A sheet of SnSeTe (two layers, parallel, Te over Se) was studied in LDA, where its electronic density of states near the Fermi level (within about 0.2 eV) equals 0.425 states/eV per atom.
A sheet of HfSTe (two layers, turned 180°, Te over Hf) was studied in PBE+D3(BJ), where its electronic density of states near the Fermi level (within about 0.2 eV) equals 0.223 states/eV per atom and its interlayer binding energy Eb of the two sheets equals 0.379 J/m².
Within PBEsol, a sheet of ZrSeTe (two layers, turned 180°, Se over Zr) is found to have an electronic density of states near the Fermi level (within about 0.2 eV) of 0.272 states/eV per atom.
Within LDA, a sheet of TaS2 is found to have an electronic density of states near the Fermi level (within about 0.2 eV) of 0.756 states/eV per atom.
Within r2SCAN, a sheet of MgSiS3 is found to have an electronic density of states near the Fermi level (within about 0.2 eV) of 0.318 states/eV per atom.
Within rev-vdW-DF2, a sheet of gallium(III) antimonide (two layers, turned 180°, Sb over Ga) is found to have an electronic density of states near the Fermi level (within about 0.2 eV) of 0.420 states/eV per atom and an interlayer binding energy Eb of the two sheets of 0.467 J/m².
Within LDA, a sheet of tantalum(IV) selenide (two layers, parallel, Se over Se) is found to have an electronic density of states near the Fermi level (within about 0.2 eV) of 0.818 states/eV per atom.
Within PBE+rVV10L, a sheet of HfSeTe (two layers, turned 180°, Te over Se) is found to have an electronic density of states near the Fermi level (within about 0.2 eV) of 0.215 states/eV per atom.
A sheet of TiSeTe (two layers, turned 180°, Se over Te) was studied in LDA, where its electronic density of states near the Fermi level (within about 0.2 eV) equals 0.434 states/eV per atom and its interlayer binding energy Eb of the two sheets equals 0.139 J/m².
A sheet of NbNI was studied in PBE+D3(BJ), where its electronic density of states near the Fermi level (within about 0.2 eV) equals 0.572 states/eV per atom.
A sheet of VSSe was studied in LDA (VWN) (remark: doubtful), where its electronic density of states near the Fermi level (within about 0.2 eV) equals 0.888 states/eV per atom.
Within rev-vdW-DF2, a sheet of IrO2 (two layers, turned 180°, O over a deeper O) is found to have an electronic density of states near the Fermi level (within about 0.2 eV) of 0.875 states/eV per atom and an interlayer binding energy Eb of the two sheets of 0.331 J/m².
Within LDA, a sheet of ferrous bromide (two layers, turned 180°, Br over a deeper Br) is found to have an electronic density of states near the Fermi level (within about 0.2 eV) of 0.874 states/eV per atom, an electron spin polarization in an energy window around EF of -99.99 %, a largest on-site spin moment of 3.479 μB and an interlayer binding energy Eb of the two sheets of 0.167 J/m².
Within LDA, a sheet of tin ditelluride (two layers, turned 180°, Te over Te) (remark: doubtful) is found to have an electronic density of states near the Fermi level (within about 0.2 eV) of 0.508 states/eV per atom.
Within PBE+D3(BJ), a sheet of PtClBr is found to have an electronic density of states near the Fermi level (within about 0.2 eV) of 2.102 states/eV per atom.
Within LDA, a sheet of Ta2SiS2 (two layers, parallel, S over Si) is found to have an electronic density of states near the Fermi level (within about 0.2 eV) of 0.364 states/eV per atom.
Within rVV10, a sheet of niobium disulphide is found to have an electronic density of states near the Fermi level (within about 0.2 eV) of 0.653 states/eV per atom.
A sheet of Pt3Se4Te2 (two layers, parallel, Se over Te) was studied in PBE+D3(BJ) (remark: doubtful), where its electronic density of states near the Fermi level (within about 0.2 eV) equals 0.278 states/eV per atom.
A sheet of GaCBr was studied in PBE+D3(BJ)+SOC (remark: doubtful), where its electronic density of states near the Fermi level (within about 0.2 eV) equals 0.135 states/eV per atom.
Within rev-vdW-DF2, a sheet of GeSb2S4 (two layers, parallel, S over Sb) is found to have an electronic density of states near the Fermi level (within about 0.2 eV) of 0.112 states/eV per atom and an interlayer binding energy Eb of the two sheets of 0.298 J/m².
A sheet of Ge2P2Te (two layers, turned 180°, P over a deeper P) was studied in r2SCAN+D3(BJ), where its electronic density of states near the Fermi level (within about 0.2 eV) equals 0.366 states/eV per atom.
A sheet of ZnIn2S4 (two layers, turned 180°, S over a deeper S) was studied in PBE+D3(BJ) (remark: doubtful), where its electronic density of states near the Fermi level (within about 0.2 eV) equals 0.110 states/eV per atom.
A sheet of InBiPBr (two layers, turned 180°, Bi over P) was studied in PBE+D3(BJ) (remark: doubtful), where its electronic density of states near the Fermi level (within about 0.2 eV) equals 0.204 states/eV per atom.
A sheet of VTe2 (two layers, turned 180°, Te over a deeper Te) was studied in LDA (VWN), where its electronic density of states near the Fermi level (within about 0.2 eV) equals 0.881 states/eV per atom and its largest on-site spin moment equals 0.000 μB.